Computed values

formula, space group, system, functional, remark, result
pristine Cu(111), -, "C atom (in CO; bonded to O, and to 3 Cu of the surface) of the adsorbed product of the step CoCp(CO)2 → Co(C5H5)(CO)* + CO*, coverage 1.14 per nm²", r2SCAN on r2SCAN+rVV10 geometries, not fully relaxed in its magnetic state; the product may have lower forms, "C Bader charge (ground state) 0.72 e; Bader charge of C with the core hole (hole charge included) -0.01 e; ΔN_Bader of the adsorbate (core-hole state minus ground state, overestimates charge transfer) 1.19"
gaseous IrOBr3, -, name: tribromooxoiridium, ωB97M-V//ωB97X-D3(BJ), -, Br 4p character of the excess-electron orbital in the relaxed anion 27 %; O 2p character of the excess-electron orbital in the relaxed anion 23 %; r_rms of the extra electron's orbital in the relaxed anion 1.8 Å
clean Ge(100)-p(2×2) with buckled dimers, -, "Sn atom (bonded to 4 N) of intact adsorbed Sn(NMe2)4, coverage 0.78 per nm²", r2SCAN ΔSCF on r2SCAN+rVV10 geometries, "not checked against measurements; at best metastable, as a reacted form is lower; less sure, as electrons probably drifted into a level that the hole pulls down", Sn 3d5/2 XPS shift relative to Sn bonded to 4 N in tetrakis(dimethylamido)tin vapor -0.46 eV; final-state (screening) part of the Sn 3d5/2 shift (relative to Sn bonded to 4 N in gaseous Sn(NMe2)4) -2.73 eV
N DB with three Ga back bonds near the SiO2/Al0.25Ga0.75N interfaces on the polar faces, -, "0.9 Å into the Al0.25Ga0.75N from interface 2, the N face, (000-1), of Al0.25Ga0.75N against SiO2, total charge 0, reaction: N-H + H′2 → N-H′ + HH′", r2SCAN+rVV10 + transition-state theory with a kT/h prefactor, one path at one site in one model; not checked against measurements, "common logarithm of the forward rate coefficient in s⁻¹, with zero-point correction, at 125 °C -18.6; common logarithm of the forward rate coefficient in s⁻¹, with zero-point correction, at 400 °C -5.5; base-10 logarithm of the reverse rate constant (s⁻¹) including zero-point energy at 125 °C -18.6; base-10 logarithm of the reverse rate constant (s⁻¹) including zero-point energy at 400 °C -5.5"
cubic Y2O3, Ia-3, "Ca on Y's site, charge 0, spin 1/2, on the Y site with 6 O at a mean 2.28 Å, about C1 symmetry, nucleus: O with 3 Y at 2.30 to 2.53 Å and 1 Ca at 2.52 Å, with the most spin", r2SCAN on HSE06 geometries, "a lower, rearranged state exists", ¹⁷O quadrupolar coupling constant CQ -11.8 MHz; Voronoi spin population of the atom 0.638 electrons
"La,Ta-codoped polar orthorhombic ZrO2 (Pca2₁) with 6.25% La and 6.25% Ta on the cation sites", -, "(001) film at -2% biaxial strain, one quasi-random Zr28La2Ta2O64 cell, uniform polarization reversal with the polar and spacer layers swapping roles", LDA, not checked against measurements, "transition-state energy for polarization switching, relative to the initial polar state 23.1 meV per formula unit; total energy change on polarization reversal with the dopant configuration frozen -3.0 meV per formula unit; half the switched polarization along c 58.5 μC cm⁻²"
InGaZnO4, P2/m, "Hf on In's site next to interstitial O, with its cations ordered, on the In site with 6 O neighbours at a mean 2.19 Å, net spin 1 μB at charge 0 and 0 μB at charge -1", r2SCAN + one-dimensional multiphonon theory with HSE06 coupling, "one charge is never the lowest (negative U); from an extrapolated curve; other routes probably dominate; such values missed their lab check badly, and real capture can be far faster", "direct multiphonon-emission cross section for valence-band hole capture at room temperature, q = -1 7.1e-15 cm²"
silicon (space group Fd-3m) with a substitutional cadmium concentration of 1.5×10²¹ atoms/cm³ (3.12 at.%), -, "periodic array of neutral dopants, at the undoped r2SCAN lattice, no spin-orbit coupling", r2SCAN, not checked against measurements; its carriers are neither clearly free nor bound, EC(doped) − EC(undoped) with the host cores aligned 0.170 eV; retained spectral weight at the conduction band minimum (CBM) 94 %; Cd-projected weight of the conduction-band edge 3.3 %
half-monolayer (2×1) phase of O in triply coordinated sites on W(110), -, "C atom (in C2H6Al; bonded to 3 H and Al; one of 2 alike) of the adsorbed product of the step AlMe3 → AlMe2* + Me*, coverage 0.88 per nm²", RPBE ΔSCF on r2SCAN+rVV10 geometries, "its lab check passed, but had no case like this; the product may have lower forms", "C 1s binding energy (referenced to the Fermi level, calibrated to one measured line) 283.33 eV"
HF2⁻-induced cleavage of the Si-C bond of SiF3-CH2OH in water (cluster model of an as-deposited or plasma-treated low-k film), -, "3 further explicit waters, etchant at 1 mol/L, associative path", PBE0-D3(BJ)/SMD//B3LYP-D4, this method missed its lab check; the change with temperature is unreliable, common logarithm of the transition-state theory (TST) rate per bond per second in 1 molar etchant at 80 °C -3.9
Ni-doped (11-21)[1-100] symmetric tilt grain boundary in hcp Ru, -, "substituting for Ru, 2.39 solute atoms per nm²", LAK + Landauer transport, the same calculation in r2SCAN missed its lab check on pure metals' clean boundaries; may not be converged, increase in resistance-area product over the clean boundary 0.059 fΩ m²; areal resistance 0.457 fΩ m²; average probability of electron reflection 41.8 %; ballistic Landauer conductance per unit area 0.9149 ×10¹⁵ S/m²
bare TiO2 rutile (110) surface, -, "C atom (in CHO2; bonded to H and 2 O) of reacted HCOOH (split into CHO2 (on Ti) and H (on O)), coverage 0.87 per nm²", r2SCAN+rVV10, other products may be lower, bonded C–H distance 1.10 Å; bonded C–O distance 1.26 Å; vertical offset Δz from the highest non-H atom of the pre-adsorption surface 1.3 Å
zinc-blende ZnS, F-43m, "Sr on Zn's site, with the pure elements as reservoirs", HSE06, not converged with the cell's size; not checked against measurements, formation energy in the +1 charge state with the Fermi level at the valence band maximum -0.72 eV
clean (10-10) surface of GaN, -, "surface Ga atom (bonded to 3 N, and to N of the adsorbate; level with the adsorbate-free surface's top heavy atom; one of 2 alike) beside the adsorbed product of the step N2H4 → NHNH2* + H* (N2H4 dissociates at a bond to H), coverage 1.01 per nm²", PBEsol ΔSCF on r2SCAN+rVV10 geometries, "its lab check passed, but had no case like this; its calibration, in a metal, may not carry over; the product may have lower forms", "Ga 2p3/2 core-level binding energy (CLBE, from the surface's pre-adsorption vacuum level, aligned to one measured peak) 1121.72 eV"
the gas-phase ligand exchange GeH4 + Al(CH3)2Cl → GeH3Cl + AlH(CH3)2, -, -, transition-state theory with Eckart tunneling on r2SCAN-D4//ωB97X-D3(BJ), not checked against measurements, "log10 rate constant (cm3 molecule-1 s-1, 100 °C, high-P limit) -27.0; log10 rate constant (cm3 molecule-1 s-1, 200 °C, high-P limit) -24.1; log10 rate constant (cm3 molecule-1 s-1, 300 °C, high-P limit) -22.2; log10 rate constant (cm3 molecule-1 s-1, 400 °C, high-P limit) -20.8"
commensurately strained Al0.25Ga0.75N on (0001) GaN, -, N atom (bonded to 1 Al at 1.90 Å and 3 Ga at 1.94 to 1.98 Å; 3.2 Å from the defect's centre; 6.0 Å into the Al0.25Ga0.75N from the interface at the Ga face (0001) of GaN) at an N vacancy (charge +1; 6.1 Å into the Al0.25Ga0.75N from the interface at the Ga face (0001) of GaN) in a stack, HSE06, one small model of the interface; the alloy is an ordered stand-in, q_IAO(N) in the ground state -0.90 e